Calculated properties

C$_9$H$_9$N$_5$O$_3$ in Cc was studied in hybrid DFT (HSE06), where its calculated smallest valence-to-conduction band separation at the same k-point equals 3.62 eV and its calculated E$_g$ (with SOC) equals 3.61 eV.

Tl$_4$Ru$_2$OCl$_{10}$ in I4/mmm was studied in r2SCAN+rVV10, where its electron density-of-states effective mass equals 12 mₑ, its conduction-band effective DOS at 300 K equals 1.1e+21 cm⁻³, its energy separation to the next conduction band of the same spin equals 0.00 eV, its m$_h$ equals 0.94 mₑ, its m*$_{DOS}$,h equals 0.97 mₑ and its effective DOS N$_v$ (T = 300 K) equals 2.4e+19 cm⁻³.

Within DFT (r2SCAN), GdPtAl in Pnma is found to have a density of states at the Fermi level of 0.46 per eV per atom.

Ca3(BO3)2 in Pnnm was studied in DFT (r2SCAN), where its average Bader volume of Ca equals 12.1 Å3, its average Bader volume of B equals 1.5 Å3 and its average Bader volume of O equals 16.1 Å3.

C12H8Eu2N4O14 in C2/c was studied in r2SCAN+rVV10, where its NN O–H separation equals 0.98 Å, its NN N–H separation equals 1.03 Å, its NN C–H separation equals 1.08 Å, its NN C–O separation equals 1.25 Å, its NN C–N separation equals 1.32 Å and its NN Eu–O separation equals 2.34 Å.

Within DFT (r2SCAN), Au2InSb in Pm is found to have a bulk elastic modulus of 79 GPa.

Within DFT (r2SCAN), ScRu$_2$B$_3$ in Cmcm is found to have a density of states at the Fermi level of 0.25 per eV per atom.

Within r2SCAN+U, CoMnO$_4$ in P$\bar{1}$ is found to have an electric field gradient V$_{zz}$ at Co of -11.8 ×10²¹ V/m², an electric field gradient asymmetry η at the cobalt nucleus of 0.20, a Co quadrupolar coupling constant C$_Q$ (absolute value) of 120 MHz, a highest ν$_{NQR}$(Co) of 25.5 MHz, an electric field gradient V$_{zz}$ at Mn of 1.49 ×10²¹ V/m² and an electric field gradient asymmetry η at the manganese nucleus of 0.08.

Within DFT (r2SCAN), Co$_2$PtSi$_4$ in R$\bar{3}$m is found to have a density of states at the Fermi level of 0.42 per eV per atom.

Within DFT (r2SCAN), Ni6SnSi in P4/mmm is found to have a mean interband ε″ (800–2500 nm) of 64.

cubic antiperovskite Mg$_3$AsN was studied in DFT (r2SCAN), where its number of 4s electrons per arsenic atom in filled states equals 1.8, its normalized first moment of the occupied As 4s projected density of states about the VBM equals -10.35 eV, its number of 4p electrons per arsenic atom in filled states equals 5.0, its normalized first moment of the occupied As 4p projected density of states about the VBM equals -2.12 eV, its number of 2p electrons per nitrogen atom in filled states equals 5.1 and its normalized first moment of the occupied N 2p projected density of states about the VBM equals -3.02 eV.

Within r2SCAN shifted to the HSE06 gap, Ba$_5$Zn$_2$(BO$_3$)$_4$F$_2$ in C2/c is found to have a RI (long-wavelength limit) of 1.71, an optical dielectric constant of 2.93, a refractive index at 589 nm of 1.73, a static electronic birefringence of 0.020, a birefringence at 589 nm of 0.022 and an Abbe's number of 59.

Y2InSn in P21/m was studied in DFT (r2SCAN), where its N(E$_F$) including spin-orbit coupling equals 0.68 per eV per atom.

Within r2SCAN+rVV10, Ba$_2$NiRhSi$_2$ in P$\bar{4}$m2 is found to have a resistivity × MFP, worst axis of 83.5 ×10⁻¹⁶ Ω m².

Er7FeI12 in R-3 was studied in r2SCAN+rVV10 (remark: 4f levels left out), where its hull distance equals 0.0 meV/atom, its D$_{calc}$ equals 6.47 g/cm³ and its net magnetisation without the 4f contribution equals 1 μB per formula unit.

Within DFT (r2SCAN), Ni$_3$InSn$_5$ in C2/m is found to have a NN Ni–Sn separation of 2.47 Å and a NN Ni–In separation of 2.50 Å.

TlUWO$_6$ in Imma was studied in hybrid DFT (HSE06), where its calculated band gap equals 2.58 eV.

Within DFT (r2SCAN), Y$_2$CuIn$_8$ in P4/mmm is found to have an ε″ (interband, 0.5 eV) of 112, an ε″ (interband, 0.75 eV) of 67, an ε″ (interband, 1 eV) of 44, an ε″ (interband, 1.25 eV) of 34, an ε″ (interband, 1.5 eV) of 34 and an ε″ (interband, 2 eV) of 27.

Within DFT (r2SCAN), CaZn$_2$TcN$_4$ in Pmn2$_1$ is found to have a NN Tc–N separation of 1.84 Å, a NN Zn–N separation of 2.02 Å and a NN Ca–N separation of 2.33 Å.

Within r2SCAN+rVV10, Rb6CrP4 in P63mc is found to have a ΔH$_f$ of -0.41 eV atom⁻¹.

MgNi3Si6 in R-3m was studied in DFT (r2SCAN), where its mean interband ε″ (800–2500 nm) equals 14.

Ca2Ag9Sn in R-3m was studied in DFT (r2SCAN), where its ε″ (interband, 3 eV) equals 4.7 and its ε″ (interband, 5 eV) equals 3.4.

Within DFT (r2SCAN), Zr$_5$Sb$_4$ in P6$_3$/mcm is found to have an unscreened free-electron (Drude) plasma energy of 3.12 eV, a minimum unscreened ħω_p over polarizations of 2.54 eV, a lowest volume plasmon energy E$_p$ of 17.80 eV, a −Re(ε)/Im(ε) at a wavelength of 633 nm of 0.19, an α$_s$ (opaque sample) of 44 % and a luminous transmittance T$_{lum}$ for a 10 nm thin film of 33 %.

Within DFT (r2SCAN), Hf$_3$NbAl$_2$C$_2$ in P3m1 is found to have a calculated band gap of 0.00 eV.